diamond cubic Si [Fd$\bar{3}$m], point defect Mn$_{Si}$, charge q = 0, 2S = 3
functional: r²SCAN + T-matrix
remark: not checked against measurements; leaves out scattering by the defect's spin or reorientation; rough, as its electronic state depends on the k-points; sensitive to a small gap between the defect's levels
resonant frequency of phonon–defect scattering: 1.6 THz

anatase TiO2 with 1 Be for Ti and 2 interstitial H in 8 formula units, lowest arrangement found, stress-free
functional: HSE06 on r²SCAN+rVV10 geometries
remark: the same calculation in r2SCAN+rVV10 missed its lab check; the rutile cell is partly reconstructed; these methods wrongly put other TiO2 phases below rutile
total-energy difference (this phase minus rutile): 5.0 meV per formula unit

t-MoSi$_2$(110)/Si-terminated 3C-SiC(111) coincidence interface containing interstitial B, one solute per 0.71 nm² of interface, lattice-matched at 4:9 surface cells with a 0.1° twist, mismatch strain of -2% and -2.3% taken up by SiC
functional: DFT-PBEsol
remark: the same calculation in r2SCAN missed its lab check; an idealized interface, with no sites tried inside the SiC; a lower, rearranged form isn't counted
ΔW$_{sep}$ per solute atom (Rice-Wang), solute on the MoSi$_2$ fracture surface, negative for embrittlement: 0.03 eV

interstitial Ir atom in OSG (SiCOH) with two methyl groups per three Si atoms, lowest-energy site per supercell, averaged over supercells
functional: PBEsol on r²SCAN geometries
remark: not checked against measurements; the glass is a bond-switching model; inside a band
E(+2/+1) - E$_{VBM}$: -0.68 eV

pristine Ru(0001), C atom (bonded to H, 2 C and Ru; one of 6 alike) of intact adsorbed RuCp2, coverage 0.99 × 10¹⁴ cm⁻²
functional: PBEsol ΔSCF on r²SCAN+rVV10 geometries
remark: not checked against measurements; partly dissociated, with a bond stretched by over 18%; at best metastable, as a reacted form is lower
chemical shift of the carbon 1s binding energy relative to C with one H, 2 C and one Ru as neighbours in ruthenocene vapour, with the surface's pre-adsorption work function added: -0.31 eV

2,2,6,6-tetramethyl-3,5-heptanedione (enol) adsorbed on 4H-SiC(0001), with one OH on each top Si atom, molecular adsorbate, areal density 0.56 nm⁻²
functional: ωB97M-V//r²SCAN+rVV10
remark: not checked against measurements; an idealized termination
adsorption energy (negative if bound): -0.83 eV

the reaction Al(CH3CH(CH3)O)I* → Al(CH3CH(CH3)O)* + I* on Al-terminated γ-TiAl(110)
functional: r²SCAN+rVV10//rev-vdW-DF2
remark: this method puts whole depositions too far uphill; the slab's lower magnetic state isn't used
energy change of the surface reaction, each species adsorbed on its own: 0.77 eV

Si on C's site near the interface of SiO2 on the polar faces of 4H-SiC, 5.8 Å into the 4H-SiC from interface 2, the C face, (000-1), of 4H-SiC against SiO2, at a site bonded to 4 Si
functional: DFT-HSE06
remark: one site in one model; this method missed its lab check
isotropic 29Si hyperfine parameter at the most spin-polarized atom in charge state +1: -2.8 MHz

4-atom Al cluster on the Ta(110) surface, lowest-energy structure found, unreacted with the surface
functional: RPBE
remark: the same calculation in r2SCAN+rVV10 missed its lab check
cluster binding energy per atom vs. separated adatoms on the surface (positive = bound): 0.30 eV
energy cost of splitting off one atom as an isolated adatom: 0.52 eV
formation energy per atom relative to the bulk metal: -0.44 eV
binding energy per atom relative to free atoms (positive = bound): 3.60 eV
energy to split into supported clusters of 2 and 2 atoms: 0.56 eV

SiBr(CH$_3$)$_3$ on the (110) surface of tungsten
functional: detailed balance with unit sticking on r²SCAN+rVV10//rev-vdW-DF2
remark: the same calculation in rev-vdW-DF2 missed its lab check on binding energies
log10 of the desorption rate constant in s⁻¹ at 200 °C: 7.1
log10 of the desorption rate constant in s⁻¹ at 300 °C: 8.6
log10 of the desorption rate constant in s⁻¹ at 400 °C: 9.6

α-quartz SiO2(0001) with 9.7 F per nm², etch step (*O)SiF3 + HF(g) + H2O(g) → *OH + H2O(g) + SiF4(g) (HF breaking the last Si-O back bond, with H2O as the proton's relay; once the site has reacted with 1 HF), 1.44 nm² cell
functional: r²SCAN+rVV10
remark: the saddle covers only a later part of the step; so low a frequency is only rough
lower bound for the imaginary wavenumber at the transition state: 154 1/cm

InGaZnO$_4$ in a low-density amorphous state at 5.53 g/cm³, In atom (bonded to 5 O; 2.66 Å from the defect) at interstitial H (charge +1; as a hydroxyl; nearest metals Ga at 2.5 Å, In at 2.7 Å, In at 2.7 Å, In at 2.8 Å and Zn at 3.1 Å)
functional: HSE06 on r²SCAN geometries
remark: such values missed their lab check, which had only other elements; a learned potential made the glass
¹¹⁵In quadrupolar coupling constant C_Q: 103 MHz

gaseous Mo(iPr)F5, name: pentafluoro(isopropyl)molybdenum
functional: binary-encounter-Bethe (BEB) theory on Hartree-Fock orbitals with an ωB97M-V threshold
remark: not checked against measurements; Hartree-Fock's electronic state may differ from DFT's
total electron-impact ionization cross section at the peak: 14.9 Å²
electron energy at the ionization cross section maximum: 104 eV

aminated monoclinic HfO2(001), with 3.8 bridging NH2 and 3.8 bridging OH per nm², reaction N-H* + MoO2Cl2 → N-MoO2Cl* + HCl (first ligand exchange), 1.06 nm² cell
functional: ωB97M-V//r²SCAN+rVV10
remark: not checked against measurements
E$_{ads}$ of the unreacted molecule (negative = bound): -2.00 eV
reaction energy from separated reactants to separated products: 0.14 eV
energy of reaction from isolated reactants to isolated products, at the best site identified: -0.71 eV
reaction energy ΔE, separated reactants → adsorbed products (before desorption): -0.47 eV
product desorption energy: 0.62 eV

bare Co(0001), C atom (in C2H5; bonded to 2 H and C, and to 3 Co of the surface) of reacted EtI (split into C2H5 (on Co) and I (on Co)), coverage 1.19 per nm²
functional: PBEsol ΔSCF on r²SCAN+rVV10 geometries
remark: not checked against measurements; other products may be lower
core-level C 1s binding-energy shift (relative to C bonded to 2 H, C and I in gaseous EtI, after adding the adsorbate-free surface's work function): -2.25 eV

formation of Mo((CH$_3$)$_3$CN)* and CH$_3$C(CH$_2$)(CH$_3$)N* from the adsorbed Mo(CH$_3$C(CH$_2$)(CH$_3$)N)((CH$_3$)$_3$CN) complex on Mo(321)
functional: rev-vdW-DF2
Mo–N distance in the transition state, breaking bond: 2.49 Å
ν‡ (magnitude of the imaginary frequency, fixed slab): 75 1/cm
transition-state net Bader charge of the adsorbate: -1.87 e
ZPVE correction to the forward barrier height: -0.05 eV

M-phase (P21/c) Hf$_{0.5}$Zr$_{0.5}$O$_2$ (010) film with 6 layers of metal ions and vacuum on both sides, Hf and Zr ordered on alternate planes, each surface having 1 × (2 N in place of 3 O) per 27 Å²
functional: one-shot HSE06 on r²SCAN+rVV10 orbitals and geometries
remark: this method missed its lab check; the k-mesh can miss a band edge
bulk-based ionization potential (IP) of the surface with higher E$_{vac}$: 8.92 eV
bulk-referenced ionization potential on the side with the lower vacuum level: 6.85 eV

CH$_2$CHCH$_2$ adsorbed on Si-terminated IrSi(011) (axes b < a < c)
functional: rev-vdW-DF2
nearest surface Si distance from adsorbate C: 1.90 Å
nearest surface Ir distance from adsorbate C: 2.26 Å
C-H bond length of the adsorbed species: 1.10 Å
C–C bond length in the adsorbate: 1.53 Å

an interstitial O2 molecule in amorphous In-Zn oxide (In:Zn = 1:1), at a site beside a void where it rests at charge 0 as a triplet O2 molecule, with O bonded to no metal, and O bonded to no metal, Fermi level at the conduction band minimum, against O2 gas
functional: DFT-HSE06
remark: a learned potential made the glass; not checked against measurements, and a related check on crystals missed; without dispersion; one site in one model
charged-state formation energy (q = 0): 0.99 eV
charged-state formation energy (q = -1): 1.05 eV
charged-state formation energy (q = -2): 0.87 eV

one K atom on free-standing monolayer 1H-MoS2 with two neighbouring empty S columns
functional: RPBE on r²SCAN+rVV10 geometries
remark: not checked against measurements
energy barrier for passing through the monolayer from the landing site: 5.68 eV

amorphous oxide of In and Ga in the atomic ratio 1:1, O atom (bonded to 3 In; to 3 In and 1 Ga without the defect; 3.45 Å from the defect) at an O vacancy holding one H (charge -1; as H on metal; the missing O was bonded to 4 In; nearest metals In at 2.1 Å, In at 2.3 Å, In at 2.3 Å, In at 2.6 Å and Ga at 3.1 Å)
functional: DFT-r2SCAN
remark: not checked against measurements; a learned potential made the glass; it may ionize in a larger cell; metals trap two of the electrons, and in HSE06 such forms are almost never as stable as charge +1; without the cell's charged background, about 0.2 eV higher per unit of positive charge; with the core hole its sign may differ
ΔE$_B$(O 1s, initial state) with respect to the pristine-film O average: -0.06 eV
initial-state contribution to the O 1s binding energy shift, referenced to the same atom with no defect present: -0.17 eV

the reaction SiH2Cl2* → SiH2Cl* + Cl* on Si-terminated C54-TiSi2(111) precovered with 3.7 N(CH3)2 per nm², 1.36 nm² cell
functional: harmonic transition-state theory on r²SCAN+rVV10//rev-vdW-DF2
remark: the same calculation in rev-vdW-DF2 missed its lab check on clean surfaces' barriers; the layer rearranges into a higher form than its reference, and a lower one may exist
log10 of the site-normalized backward rate constant in s⁻¹ at unit coverages, 300 °C: 2.9
log10 of the reactive sticking coefficient at 300 °C, neglecting site blocking by the layer: -11.0

amorphous mixed oxide of indium, gallium and zinc in the atomic proportions 1:1:4, O atom (bonded to 1 Ga and 3 Zn; 3.91 Å from the defect) at interstitial H (charge +1; as a hydroxyl; nearest metals Zn at 2.3 Å, Zn at 2.5 Å, Zn at 2.5 Å, In at 2.6 Å and Ga at 2.7 Å)
functional: DFT-r2SCAN
remark: not checked against measurements; a learned potential made the glass; without the cell's charged background, about 0.2 eV higher per unit of positive charge; with the core hole its sign may differ
ΔE$_B$(O 1s, initial state) with respect to the pristine-film O average: 0.63 eV
initial-state contribution to the O 1s binding energy shift, referenced to the same atom with no defect present: -0.17 eV

O3 adsorbed on bare monoclinic ZrO2(-111), coverage 0.75 per nm², intact
functional: r²SCAN+rVV10
adsorption energy (negative if bound): -1.21 eV

Co at the Σ3 (111)[1-10] symmetric tilt grain boundary in bcc Nb, one solute atom per 0.76 nm²
functional: RPBE
remark: only its sign in r2SCAN was checked against measurements; a lower structure of the clean boundary exists
Rice-Wang strengthening energy per solute atom (positive = strengthening, negative = embrittling), solute left at its as-cleaved site: 0.48 eV

bare Cu(111), ordered monolayer of the phosphonic acid C4H11O3P (R-PO(OH)2 → RPO3* + H2, R = butyl), 3.64 molecules per nm², 1 per cell
functional: BEEF-vdW on rev-vdW-DF2 geometries
remark: this kind of calculation missed its lab check; such changes were mostly too negative
WF shift vs. uncoated substrate: -0.53 eV

outward diffusion of H at the Si-terminated TaSi2(10-12) surface, 1.0 H atoms/nm², from its most stable site up to 2.15 Å deep to that on the surface
functional: r²SCAN+rVV10 on rescaled rev-vdW-DF2 geometries
remark: not checked against measurements
ZPE-uncorrected overall barrier: 0.15 eV

amorphous Al$_2$O$_3$ surface at a coverage of 7.2 OH per nm², surface O atom (bonded to H and Al, and to Si of the adsorbate; 0.1 Å below the adsorbate-free surface's top heavy atom) beside intact adsorbed SiMeCl3, coverage 0.90 × 10¹⁴ cm⁻²
functional: r²SCAN+rVV10
remark: one small patch, and a learned potential made the glass; the surface is metastable, as it has a lower form; at best metastable, as a reacted form is lower; a bond of the surface opens
bond length d(O-H): 0.98 Å
bond length d(O-Al): 1.88 Å
surface–adsorbate O–Si bond length: 1.73 Å

Al3 Ge2 Ni1 Y3 [P$\bar{6}$2m], r²SCAN geometry
functional: r²SCAN with spin–orbit coupling
Fermi velocity averaged over the Fermi surface: 4.52 ×10⁵ m/s

fluorinated rutile SnO2(110), with 4.7 terminal F and 4.7 bridging F per nm², surface Sn atom (bonded to F and 5 O; 1.9 Å below the surface's top heavy atom; one of 6 alike)
functional: PBEsol ΔSCF on r²SCAN+rVV10 geometries
remark: its lab check passed, but had no case like this; its calibration, in a metal, may not carry over
binding energy E$_b$ of the tin 3d5/2 level with respect to the vacuum level on a scale anchored to one measured peak: 494.19 eV

the aqueous cleavage of the Si-N bond of Si(CH3)2(NH2)-NHSiH3 (a cluster model of SiCN) by HF with H3O⁺, 3 further explicit waters, etchant at 1 mol/L, its parts already together, associative path
functional: ωB97M-V/SMD//B3LYP-D4
remark: this method missed its lab check
Gibbs energy change ΔG for forming the prereaction complex from the separated reactants at 25 °C: -43.8 kJ/mol
free energy of TS1 (Si–F formation with H transfer) relative to the isolated reactants at 25 °C: -16.6 kJ/mol
ΔG(INT1, adduct) at 25 °C relative to separated reactants: -44.2 kJ/mol
Gibbs energy ΔG of the 2nd intermediate (addition complex) relative to the infinitely separated reactants at 25 °C: -78.1 kJ/mol
TS3 free energy vs. free reactants (Si-N bond rupture, 25 °C): -58.4 kJ/mol
relative free energy of the product complex (PC) at 25 °C, with the sum of the isolated reactants set to zero: -100.9 kJ/mol

near-interface O vacancy with 2 N substituted for 2 O beside it, for amorphous HfO$_2$ on amorphous In$_2$O$_3$, 2.0 angstroms inside the HfO$_2$ (amorphous) from interface 1
functional: DFT-HSE06
remark: one site in one model; this method missed its lab check
isotropic 14N hyperfine parameter at the most spin-polarized atom in charge state +3: 29.4 MHz